Formula	Space group	System	Theory	CQ(¹¹⁵In) [MHz]	N↑ − N↓ in the atom's Voronoi cell [electrons]
bixbyite In2O3	Ia-3	Mo on In's site next to interstitial F, charge 0, spin 1, on the In site with 6 O at a mean 2.19 Å, about C1 symmetry, nucleus: In with 6 O at 2.13 to 2.23 Å, 3.4 Å from the atom with the most spin	DD-PBE0 on HSE06 geometries	115	0.007